Calculated properties

Within r2SCAN, Hf4GeC2Bi [P-6m2] is found to have a Hf 5d electron count per atom (filled states) of 3.0, a Ge 4s electron count per atom (filled states) of 1.4, a centre of gravity of the occupied Ge 4s states with respect to the Fermi energy of -8.76 eV, a Ge 4p electron count per atom (filled states) of 2.9, a centre of gravity of the occupied Ge 4p states with respect to the Fermi energy of -2.87 eV and a C 2p electron count per atom (filled states) of 3.3.

Within r2SCAN+U, Rb3Y2PuO6 [C2/m] is found to have a calculated Eg^dir of 1.46 eV and a calculated energy gap including spin-orbit interaction of 1.22 eV.

Ca2Pd3ZnGa4 [P-4m2] was studied in r2SCAN, where its C_abs/V of a small sphere in water (400–700 nm) equals 32 μm²/μm³ and its C_abs/V of a small sphere in water (700–1350 nm) equals 3.1 μm²/μm³.

In2Sn [#12] was studied in r2SCAN, where its average volume per atom equals 27.3 A^3/atom.

Ni5O4(AsO4)2 [C2] was studied in r2SCAN+U shifted to the HSE06 gap, where its refractive index nb at 589 nm equals 2.13, its n(589 nm) at 45° from c equals 2.13 and its refractive index n at 38° from [100] (λ = 589 nm) equals 2.57.

The 119Sn Mössbauer resonance in dolomite-type MgSn(BO3)2 was studied in r2SCAN, where its isomer shift (IS) at the Sn site relative to CaSnO3 or SnO2 equals 0.02 mm/s, its tin quadrupole splitting Δ equals 0.21 mm/s, its principal component of the electric field gradient at the tin site equals -2.57 ×10²¹ V/m² and its asymmetry parameter η of the Sn EFG tensor equals 0.00.

Within r2SCAN, Ra4Au3 [#12] is found to have a total DOS at the Fermi energy calculated with SOC of 0.61 per eV per atom.

Ca3LaRh [#12] was studied in r2SCAN, where its La–Rh nearest-neighbor distance equals 2.46 Å and its Ca–Rh nearest-neighbor distance equals 2.86 Å.